DFT results

| formula | case | functional | remark | in-plane surface stress τ in the direction of the 5.90 Å cell vector (positive in tension) [N/m] | surface stress component perpendicular to the 5.90 Å axis (positive in tension) [N/m] | abs. shear surface stress (along the 5.90 Å cell axis) [N/m] |
|---|---|---|---|---|---|---|
| a free-standing (110) film of 4 cation layers cut from rutile (P42/mnm) TiO2 | 2×1 cell, with 1 H2O taken up on each face per 38 Å² cell | r2SCAN+rVV10 | not checked against measurements | 1.23 | 1.93 | 0.02 |